Calculated properties

V3C2 (Cmcm) by MACE-MPA-0 (machine-learned potential) -> cell volume per atom 9.8 Å³ per atom
Hf6CN5 (Cmmm), (010) slab, 20.4 Å film by PET-MAD-S 1.6 (machine-learned potential) -> γ_surf 1.36 J/m2
CoRuCu16 (C2/m) by r2SCAN (remark: doubtful: it includes the strain energy of another functional's geometry) -> E_f 0.09 eV/atom
copper germanium selenide (Cm), P incorporated on the Ge sublattice, 1 in 5 by SG4 -> electronic density of states near the Fermi level (within about 0.4 eV) 0.252 states/eV per atom
Cs3KAu4 (Im-3m) by MS2 -> E_f -0.07 eV/atom
WCo5Pt6 (Cmmm) by r2SCAN+rVV10 -> E_f -0.16 eV/atom
CoCuSnBi (P3m1) by HSE06 -> electronic density of states near the Fermi level (within about 0.2 eV) 0.437 states/eV per atom, mean carrier speed at the Fermi energy 6.656 10⁵ m/s
ordered Cd0.25Zn0.75S0.5Se0.5 (Cm), (010) slab, 7.9 Å film by LDA (remark: doubtful: it includes the strain energy of another functional's geometry) -> γ_surf 0.60 J/m2
HfCo6Si6 (P6/mmm), Fe incorporated on the Co sublattice, 16.7% Fe by SCAN -> electronic density of states near the Fermi level (within about 0.4 eV) 0.490 states/eV per atom, electron spin polarization in an energy window around EF -13.95 %, net μ_spin per cell 2.174 Bohr magnetons, largest local spin magnetic moment μ_spin 1.602 Bohr magnetons
Co3Ni3Cu10 (Cmmm) by PET-OMat-S (machine-learned potential) -> cell volume per atom 11.4 Å³ per atom
CuIn4AlO8 (F-43m), neutral In vacancy defect, 28-atom cell by HSE06 -> electronic density of states near the Fermi level (within about 0.4 eV) 0.003 states/eV per atom, net μ_spin per cell 3 Bohr magnetons, largest local spin magnetic moment μ_spin 0.952 Bohr magnetons
half-Heusler TaIrGe, (110) slab, 8.4 Å film by r2SCAN -> WF 4.44 eV